Within HSE, TiTaWAl in F-43m is found to have a lowest zone-center optical phonon frequency (negative if imaginary) of 156.7 cm-1. Within r²SCAN, NiPtCu8 in P4/m ((001) in-plane biaxial strain of +1.6%) is found to have a lowest zone-center optical phonon frequency (negative if imaginary) of 109.0 cm-1. LaPdSb in F-43m was studied in DFT-LDA, where its lowest zone-center optical phonon frequency (negative if imaginary) equals 117.3 cm-1. La2Co2PbSi in P4mm (in the unit cell of La2Co2GeSi) was studied in r²SCAN, where its lowest zone-center optical phonon frequency (negative if imaginary) equals 80.53 cm-1. ilmenite-type ZnSnO3 in R-3 (+2.4% uniaxial strain along [0001]) was studied in PET-MAD-S 1.6 (machine-learned potential), where its lowest zone-center optical phonon frequency (negative if imaginary) equals 112.2 cm-1. Within r²SCAN, BaAl2Se2Te2 in Cccm (+2% uniaxial strain along [100]) is found to have a lowest zone-center optical phonon frequency (negative if imaginary) of 29.91 cm-1, an average high-frequency dielectric constant of 5.286 and an isotropically averaged refractive index n(λ → ∞) of 2.299. Within PET-OMat-S (machine-learned potential), Ta3CuAl2 in P2/m is found to have a lowest zone-center optical phonon frequency (negative if imaginary) of 53.28 cm-1. Rb3Ag3Sb2 in R-3m (in the unit cell of Cs3Ag3Sb2) was studied in r²SCAN, where its lowest zone-center optical phonon frequency (negative if imaginary) equals 25.39 cm-1, its average high-frequency dielectric constant equals 6.330 and its isotropically averaged refractive index n(λ → ∞) equals 2.516. Within HSE, Fr2Tl2I3Br in Pm (+2% strain applied along the [001] axis) is found to have a lowest zone-center optical phonon frequency (negative if imaginary) of 12.55 cm-1. Within GGA-PBEsol, monoclinic HfO2 is found to have a lowest zone-center optical phonon frequency (negative if imaginary) of 118.3 cm-1, an isotropic average of the lattice thermal conductivity tensor at 300 K of 12.64 W m⁻¹ K⁻¹ and a lattice thermal conductivity (κxx + κyy + κzz)/3 at 300 K with one isotope per element of 12.69 W m⁻¹ K⁻¹. When it is measured, the thermal conductivity is 1.14 W/(m K) (monoclinic). Within r²SCAN, KRbMgZn2Se4 in Cm is found to have a lowest zone-center optical phonon frequency (negative if imaginary) of 51.82 cm-1, an average high-frequency dielectric constant of 4.717 and an isotropically averaged refractive index n(λ → ∞) of 2.172. Within r²SCAN, Li2CaCl2Br2 in Cmmm is found to have a lowest zone-center optical phonon frequency (negative if imaginary) of -96.73 cm-1, an average high-frequency dielectric constant of 2.914 and an isotropically averaged refractive index n(λ → ∞) of 1.707. Ta3Mg in P4/mmm (in the unit cell of Ta3In) was studied in GGA-PBEsol, where its lowest zone-center optical phonon frequency (negative if imaginary) equals 101.2 cm-1. LiTiPdIn in F-43m was studied in SevenNet-l3i5 (machine-learned potential), where its lowest zone-center optical phonon frequency (negative if imaginary) equals 153.2 cm-1. ZrS2Br2 in C2/m was studied in PET-OMat-S+D3(BJ) (machine-learned potential), where its lowest zone-center optical phonon frequency (negative if imaginary) equals 62.69 cm-1. Within DFT-LDA, SnTe3 in P4/mmm (remark: doubtful) is found to have a lowest zone-center optical phonon frequency (negative if imaginary) of 41.69 cm-1. Within GGA-PBEsol, Ti4VC4 in I4/m is found to have a lowest zone-center optical phonon frequency (negative if imaginary) of 224.4 cm-1. Within PET-OMAD-S (machine-learned potential), Sc3Ag2Al in P-3m1 is found to have a lowest zone-center optical phonon frequency (negative if imaginary) of 63.69 cm-1. CsRb2Ir3Se6 in Cm was studied in r²SCAN, where its lowest zone-center optical phonon frequency (negative if imaginary) equals 64.59 cm-1. Cd2PbSSeTe in I4mm was studied in GGA-PBEsol, where its lowest zone-center optical phonon frequency (negative if imaginary) equals 23.08 cm-1. Within GGA-PBEsol, SrFe2C2 in I4/mmm is found to have a lowest zone-center optical phonon frequency (negative if imaginary) of 110.7 cm-1. Within GGA-PBEsol, Y2PtZn in Amm2 is found to have a lowest zone-center optical phonon frequency (negative if imaginary) of 96.30 cm-1, an electron-phonon coupling constant λ of 0.421 and an electron mean free path at 300 K of 4.911 nm. TaW7 in P4/mmm was studied in EAM (force field), where its lowest zone-center optical phonon frequency (negative if imaginary) equals 125.2 cm-1. In2Al3P3As2 in R3m was studied in PET-OMAD-S (machine-learned potential), where its lowest zone-center optical phonon frequency (negative if imaginary) equals 36.35 cm-1, its isotropic average of the lattice thermal conductivity tensor at 300 K equals 17.13 W m⁻¹ K⁻¹, its lattice thermal conductivity κ⊥ (normal to c) at 300 K equals 21.55 W m⁻¹ K⁻¹, its c-axis component of the lattice thermal conductivity tensor at 300 K equals 8.287 W m⁻¹ K⁻¹ and its lattice thermal conductivity (κxx + κyy + κzz)/3 at 300 K with one isotope per element equals 17.15 W m⁻¹ K⁻¹.